Computed values

With GAM, we obtain for Sn(Ga) in monoclinic GaSc3N4 in C2/m (1-in-4 replacement) a ΔE_sub of 1.08 eV. Calculations on rhombohedral Bi4SnLa8Te3 in R-3m with vdW-DF3-opt1 yield a density of electronic states g(E) within roughly 0.4 eV on either side of the Fermi level of 0.397 states/eV per atom. Calculations on the (0 1 0) surface of orthorhombic TiHfSi2O8 in Immm (thickness t = 9.4 Å) with r2SCAN yield an ionization potential (IP) of 7.80 eV. Calculations on cubic Ni6Sc2B in Fm-3m with PET-OMat-S (machine-learned potential) yield an atomic volume of 12.0 Å^3/atom. With BLYP, we obtain for a two-dimensional crystal of CrI3 a largest single-site spin moment (m_max) of 3.137 μB. With PBEsol, we obtain for neutral Ga(Mg) in trigonal GaCuPdY3Mg3 in P3 (relative to the pure elements, supercell of 27 atoms) a defect formation energy of -0.81 eV. Calculations on MnZnCr3AlSe8 in R3m with LDA yield a largest single-site spin moment (m_max) of 4.064 μB. Calculations on neutral N(i) in hexagonal BiSnPt2 in P-6m2 (supercell size: 32 atoms) with r2SCAN yield a density of electronic states g(E) within roughly 0.4 eV on either side of the Fermi level of 0.389 states/eV per atom. Calculations on triclinic CdCs2GeS3O in P1 with MACE-MPA-0 (machine-learned potential) (remark: doubtful: the cell and its end members may not have kept one structure) yield an energy relative to the composition-weighted average of Cs2CdGeO4 and Cs2CdGeS4 in their I-4 forms of 21.64 meV per atom. When CuSbS2 (Pnma) is measured, the optical gap is 1.5 eV (surface oxidised to antimony oxide, optical measurements). With r2SCAN, we obtain for Pd(Cu) in chalcostibite CuSbS2 (1-in-8 replacement) a theoretical largest eigenvalue gap in the neighborhood of the Fermi level of 0.740 eV and a theoretical highest occupied to lowest unoccupied eigenvalue gap of 0.000 eV. With MS-PBEl, we obtain for hexagonal RuCaO3 in P6_322 a density of electronic states g(E) within roughly 0.4 eV on either side of the Fermi level of 0.563 states/eV per atom. Calculations on neutral V(Ga) (12-fold site) in hexagonal Ga6Ni4Y in P-6m2 (supercell size: 33 atoms) with r2SCAN yield a density of electronic states g(E) within roughly 0.4 eV on either side of the Fermi level of 0.417 states/eV per atom. Calculations on monoclinic NbTeSe in Cm with rVV10 yield a formation energy from the elements of -0.57 eV atom⁻¹. Calculations on the (010) surface of Cd5S3SeTe in Imm2 (6.4 Å film) with r2SCAN+D3(BJ)-ATM yield an ionization potential (IP) of 5.42 eV. With r2SCAN, we obtain for Sb(Cu) in monoclinic Cu4Tl3NaTe2O12 in C2/m (1-in-8 replacement) (remark: not the ground state) a unit cell dimension a of 13.07 Å, a unit-cell edge length b of 9.600 Å, a unit cell dimension c of 5.320 Å, an average bond length at the dopant site (4 nearest neighbors) of 2.170 Å and a per-atom volume change ΔV/V0 of 4.008 %. With PBEsol, we obtain for the (0 0 1) surface of orthorhombic GaLa2Te in Cmcm (thickness t = 17.4 Å) an E_surf of 0.92 J/m2.